First-principles data

1. BaRh2Zn2 intermetallic (I4/mmm), La substituting for Ba (LaBa), site fraction 1/5: r2SCAN energy of substitution -1.4 eV
2. Y3GaO (yttrium gallium oxide) (Cmcm), Si substituting for Ga (SiGa), site fraction 1/6: r2SCAN energy of substitution -0.2 eV
3. Zn3In2Se6 (zinc indium selenide) (R3), Pb substituting for In (PbIn) (site 2 of 2), site fraction 1/6: r2SCAN energy of substitution 1.5 eV
4. Ba3Ru2NiO9 (barium ruthenium nickel oxide) (P-3m1), Co substituting for Ru (CoRu), site fraction 1/4: PBEsol (remark: not the ground state; doubtful: the cells may be in different spin or electronic states, so their differences needn't come from the stated change) energy of substitution 0.4 eV
5. WMoPtAl9 intermetallic (P312), Zn substituting for Al (ZnAl) (site 4 of 4), site fraction 1/27: BEEF-vdW energy of substitution 0.2 eV
6. MgAuIn intermetallic (F-43m), Ag substituting for In (AgIn), site fraction 1/16: MACE-MPA-0 (machine-learned potential) energy of substitution 0.5 eV
7. SrPdBi2O6 (strontium palladium bismuth oxide) (R3), Pt substituting for Pd (PtPd), site fraction 1/4: WC (remark: doubtful: it includes the strain energy of another functional's geometry) energy of substitution -0.4 eV
8. Heusler Co2MnGa (Fm-3m), Sb substituting for Ga (SbGa), site fraction 1/8: PET-OMat-S (machine-learned potential) energy of substitution 0.6 eV